formula	symmetry	case	method	result
Ba1 Ga2 H10 Sr1	Imm2	-	PBEsol	ΔE_f -0.2 eV per atom
Co4 Pt1 Ti5	P4/mmm	-	PBEsol	calculated band gap E_g 0.0 eV
SrS	Pm-3m	at 1.5 GPa	rSCAN	electron effective mass m* 0.36 m_e
Al4 As5 Bi1 In2	P3m1	-	PBEsol	mean atomic volume 26 Å^3/atom